{"formula": "Ga4AlAs3Sb2", "sg": "R3m, #160", "xc": "PET-OMAD-S+D3(BJ) (machine-learned potential)", "remark": "without LO-TO splitting", "highest zone-center phonon [cm⁻¹]": 366}
{"formula": "ordered Sn3.5Si2.5C", "sg": "R3m, #160", "xc": "SevenNet-l3i5 (machine-learned potential)", "remark": "doubtful: it relaxed to a cell whose proportions differ from the given one's by over 8%; without LO-TO splitting", "highest zone-center phonon [cm⁻¹]": 617}
{"formula": "fergusonite LuNbO4", "sg": "C2/c", "case": "-1% biaxial strain in the (001) plane", "xc": "PET-MAD-S 1.6 (machine-learned potential)", "remark": "without LO-TO splitting", "highest zone-center phonon [cm⁻¹]": 792}
{"formula": "RhSn2", "sg": "I4/mcm, #140", "case": "+2% biaxial strain in the (001) plane, other dimensions held", "xc": "DFT (r2SCAN)", "remark": "without LO-TO splitting", "highest zone-center phonon [cm⁻¹]": 215}
{"formula": "SrRh3Sn2", "sg": "P6mm, #183", "xc": "DFT (PBEsol)", "remark": "without LO-TO splitting", "highest zone-center phonon [cm⁻¹]": 251}
{"formula": "EuTi2Ir2", "sg": "I4/mmm", "xc": "hybrid DFT (HSE06)", "remark": "without LO-TO splitting", "highest zone-center phonon [cm⁻¹]": 285}
{"formula": "Sr2SbSnP", "sg": "P21/m, #11", "xc": "DFT (r2SCAN)", "remark": "without LO-TO splitting", "highest zone-center phonon [cm⁻¹]": 292}
{"formula": "Al3BN3P", "sg": "P3m1, #156", "xc": "DFT (r2SCAN)", "remark": "without LO-TO splitting", "highest zone-center phonon [cm⁻¹]": 905}
{"formula": "Ba2Ag6AlGa3", "sg": "P-6m2, #187", "xc": "DFT (r2SCAN)", "remark": "without LO-TO splitting", "highest zone-center phonon [cm⁻¹]": 236}
{"formula": "In2Al3As2Sb3", "sg": "R3m, #160", "case": "-1.5% biaxial strain in the (0001) plane", "xc": "DFT (PBEsol)", "remark": "without LO-TO splitting", "highest zone-center phonon [cm⁻¹]": 358}
{"formula": "Sr3CuAg2As3", "sg": "R32, #155", "case": "at 2 GPa", "xc": "PET-OMat-S (machine-learned potential)", "remark": "without LO-TO splitting", "highest zone-center phonon [cm⁻¹]": 223}
{"formula": "Rb2AgAsF6", "sg": "Fm-3m, #225", "xc": "DFT (r2SCAN)", "remark": "without LO-TO splitting", "highest zone-center phonon [cm⁻¹]": 473}
{"formula": "Ra2AsI", "sg": "R-3m, #166", "case": "-2% uniaxial strain along [11-20]", "xc": "DFT (r2SCAN)", "remark": "without LO-TO splitting", "highest zone-center phonon [cm⁻¹]": 133}
{"formula": "SnTe", "sg": "R-3m", "case": "+1.5% biaxial strain in the (0001) plane", "xc": "optB88-vdW", "remark": "doubtful: differences from other cells or methods may come from unequal k-meshes, smearings or other settings; without LO-TO splitting", "highest zone-center phonon [cm⁻¹]": 155}
{"formula": "GeTiO4", "sg": "Cc, #9", "case": "+2% biaxial strain in the (100) plane, other dimensions held", "xc": "HSE12", "remark": "without LO-TO splitting", "highest zone-center phonon [cm⁻¹]": 1075}
{"formula": "Rb2CsKAg4S4", "sg": "C2/m", "xc": "DFT (r2SCAN)", "remark": "without LO-TO splitting", "highest zone-center phonon [cm⁻¹]": 272}
{"formula": "BaSrZnP2", "sg": "Cmc21, #36", "xc": "DFT (r2SCAN)", "remark": "without LO-TO splitting", "highest zone-center phonon [cm⁻¹]": 277}
{"formula": "TeP2O6F2", "sg": "P-3, #147", "xc": "r2SCAN+D3(BJ)", "remark": "without LO-TO splitting", "highest zone-center phonon [cm⁻¹]": 1069}
{"formula": "CsCl-type IrAl", "case": "-2.25% uniaxial strain along [001]", "xc": "PET-OMat-S (machine-learned potential)", "remark": "without LO-TO splitting", "highest zone-center phonon [cm⁻¹]": 285}
{"formula": "Mg2GaBiO6", "sg": "R3, #146", "case": "-4.5% biaxial strain in the (10-10) plane, other dimensions held", "xc": "DFT (PBEsol)", "remark": "without LO-TO splitting", "highest zone-center phonon [cm⁻¹]": 699}
{"formula": "BaMg2N2", "sg": "P-3m1, #164", "case": "at 12 GPa", "xc": "DFT (r2SCAN)", "remark": "without LO-TO splitting", "highest zone-center phonon [cm⁻¹]": 553}
{"formula": "Ba2SnO4", "sg": "Pbam, #55", "xc": "DFT (r2SCAN)", "remark": "without LO-TO splitting", "highest zone-center phonon [cm⁻¹]": 585}
{"formula": "PbSc2RuO6", "sg": "R3, #146", "case": "+1% biaxial strain in the (0001) plane", "xc": "SevenNet-l3i5 (machine-learned potential)", "remark": "without LO-TO splitting", "highest zone-center phonon [cm⁻¹]": 570}
{"formula": "CaScAu2Pb2", "sg": "P-3m1, #164", "xc": "hybrid DFT (HSE06)", "remark": "without LO-TO splitting", "highest zone-center phonon [cm⁻¹]": 199}
{"formula": "Cd4HgSeTe4", "sg": "I-4m2, #119", "xc": "DFT (r2SCAN)", "remark": "without LO-TO splitting", "highest zone-center phonon [cm⁻¹]": 168}
{"formula": "TiGe2", "sg": "I4/mmm, #139", "xc": "DFT (r2SCAN)", "remark": "without LO-TO splitting", "highest zone-center phonon [cm⁻¹]": 199}
{"formula": "TaRh2Zn", "sg": "P4/mmm, #123", "xc": "vdW-DF2", "remark": "without LO-TO splitting", "highest zone-center phonon [cm⁻¹]": 165}
{"formula": "Na2RuCl6", "sg": "R-3, #148", "case": "on the lattice of Na2RuBr6", "xc": "rVV10", "remark": "without LO-TO splitting", "highest zone-center phonon [cm⁻¹]": 295}
{"formula": "BaLa2Zn2", "sg": "Cmmm, #65", "case": "on the lattice of BaCa2Zn2", "xc": "hybrid DFT (HSE06)", "remark": "without LO-TO splitting", "highest zone-center phonon [cm⁻¹]": 153}
{"formula": "HfLuB4", "sg": "Pmmm, #47", "xc": "DFT (r2SCAN)", "remark": "without LO-TO splitting", "highest zone-center phonon [cm⁻¹]": 808}
{"formula": "BeZn4SeTe4", "sg": "Imm2, #44", "case": "+1.5% biaxial strain in the (100) plane, other dimensions held", "xc": "DFT (PBEsol)", "remark": "without LO-TO splitting", "highest zone-center phonon [cm⁻¹]": 454}
{"formula": "Al5As4Sb", "sg": "I-4", "case": "+1.6% uniaxial strain along [001]", "xc": "DFT (r2SCAN)", "remark": "without LO-TO splitting", "highest zone-center phonon [cm⁻¹]": 349}